Computed values

HfVS4 [P2/c] by r2SCAN+rVV10 => net magnetic moment μ 0.2 μ_B/atom
manganese monophosphide [Pnma] by WC => net magnetic moment μ 0.6 μ_B/atom [measured: saturation moment per atom 0.6 μB (B31, 2S per Mn from saturation magnetization)]
bcc Fe [Im-3m], (001) surface, 21.2 Å film by PBE => net magnetic moment μ 2.4 μ_B/atom
vacancy-ordered double perovskite caesium hexachloromolybdate(IV) by PBE => net magnetic moment μ 0.2 μ_B/atom
Fe2InSb [P2_1], (1 0 0)-oriented surface, 5.0 Å slab by PBEsol => net magnetic moment μ 1.1 μ_B/atom
CoNi2Cu [Pmm2], (110) surface, 6.0 Å film by WC => net magnetic moment μ 0.8 μ_B/atom
MnNaP [P4/nmm], (1 0 0)-oriented surface, 7.4 Å slab by PBE => net magnetic moment μ 0.7 μ_B/atom
CrReO4 [P-43m] by AM05 => net magnetic moment μ 0.8 μ_B/atom
Al2Co, slab model of the (001) surface, about 8 Å thick, with titanium in place of the outermost aluminum by r2SCAN => net magnetic moment μ 0.7 μ_B/atom
NbO8TaVW [Pm] by r2SCAN => net magnetic moment μ 0.2 μ_B/atom
MnCrAl2O4Cl4 [Fmm2], sheet, 1 layer by LDA+U => net magnetic moment μ 0.6 μ_B/atom
CrCsF6KRb [F-43m] by HSE06 => net magnetic moment μ 0.3 μ_B/atom
B2 iron rhodium [Pm-3m] by LDA => net magnetic moment μ 2.1 μ_B/atom [measured: saturation moment per atom 1.85 μB (CsCl-type, polycrystal, 52.0 at.% Rh; high-temperature ferromagnetic phase, extrapolated to 0 K, magnetization)]
trirutile cobalt(II) tantalate by HSE06 => net magnetic moment μ 0.3 μ_B/atom
Ni2Cu [P-3m1], (11-20) surface, 5.0 Å film by LDA => net magnetic moment μ 0.4 μ_B/atom
BFeNi [Ima2] by PBEsol => net magnetic moment μ 0.7 μ_B/atom